Simulation summary

formula, space group, system, method, result
alpha-Ca, -, +1% biaxial strain in the (111) plane, DFT (PBE), energy relative to the unstrained structure 1.115 meV/atom; mean in-plane stress σ_∥ (positive = tensile) 0.484 GPa
rhombohedral ordered Sc0.5In0.5N, No. 166, +3.6% shear strain between [0001] and [1-100], PBEsol on HSE06 bands + SOC, "electron mobility (directional average, 300 K) 132.3 cm2/V·s; isotropically averaged hole mobility (T = 300 K) 137.4 cm2/V·s"